Calculated properties

Calculations on ZnHgSSe (Cm, No. 8) with PBEsol yield an atomic volume of 23.8 Å^3/atom.
With vdW-DF2, we obtain for CuIn2S4 (I-4) a DOS within ~0.2 eV of E_F of 0.764 states/eV per atom.